First-principles data

Q: What does GGA-PBE give for Ca2N (R-3m)?
A: The density of states within about 0.2 eV of the Fermi level is 0.289 states/eV per atom and the mean Fermi velocity is 4.817 10⁵ m/s.

Task: estimate the optB88-vdW result for the (100) surface of TiNiGe2 (Pmn21) (7.7 Å film).
Answer: density of states within about 0.2 eV of the Fermi level 0.613 states/eV per atom

Task: estimate the GGA-PBEsol result for a HfTa(11-20) slab (R-3m) (7.6 Å slab).
Answer: density of states within about 0.2 eV of the Fermi level 1.559 states/eV per atom

Task: estimate the GGA-PBEsol result for GaAl3N3P (P3m1).
Answer: density of states within about 0.2 eV of the Fermi level 0.070 states/eV per atom

Task: estimate the GGA-PBE result for a Mg2Sb3(11-20) slab (P-3m1) (9.6 Å slab) (remark: doubtful).
Answer: density of states within about 0.2 eV of the Fermi level 0.121 states/eV per atom

Q: What does r²SCAN give for a TaTiC2(110) slab (P4/mmm) (4.4 Å slab)?
A: The density of states within about 0.2 eV of the Fermi level is 0.326 states/eV per atom.

Task: estimate the vdW-DF-C09 result for a FeNi(11-20) slab (P-6m2) (8.8 Å slab).
Answer: density of states within about 0.2 eV of the Fermi level 1.027 states/eV per atom, spin polarisation near the Fermi level -60.94 % and largest spin moment on one atom 3.110 μB

Task: estimate the r²SCAN result for the (100) surface of TiMoSi2 (Pmn21) (7.9 Å film).
Answer: density of states within about 0.2 eV of the Fermi level 0.660 states/eV per atom

Task: estimate the GGA-PBE result for a TaNbRu2(110) slab (P4/mmm) (4.3 Å slab).
Answer: density of states within about 0.2 eV of the Fermi level 1.057 states/eV per atom

Q: What does GGA-PBE give for a (0001) film of NbSi2 (about 13 Å thick, with Ta for the outermost Nb)?
A: The density of states within about 0.2 eV of the Fermi level is 0.683 states/eV per atom.

Task: estimate the GGA-PBE result for a (10-10) film of Ta2GaC (about 8 Å thick (on the ordered crystal's own axes), with Li for the outermost Ga).
Answer: density of states within about 0.2 eV of the Fermi level 0.530 states/eV per atom

Q: What does GGA-PBEsol give for the (11-20) surface of TaNbC2 (P-6m2) (9.3 Å film)?
A: The density of states within about 0.2 eV of the Fermi level is 0.355 states/eV per atom.

Q: What does GGA-PBEsol give for a Co2NiSi6(101) slab (I4/mmm) (7.4 Å slab)?
A: The density of states within about 0.2 eV of the Fermi level is 0.460 states/eV per atom.

Q: What does GGA-PBEsol give for a W(111) slab (7.3 Å slab)?
A: The density of states within about 0.2 eV of the Fermi level is 0.915 states/eV per atom.

Task: estimate the GGA-PBE result for a TiNbO4(010) slab (Cmmm) (10.2 Å slab).
Answer: density of states within about 0.2 eV of the Fermi level 0.619 states/eV per atom

Q: What does GGA-PBEsol give for a Hf2ZrCN2(001) slab (I4/mmm) (20.8 Å slab)?
A: The density of states within about 0.2 eV of the Fermi level is 0.243 states/eV per atom.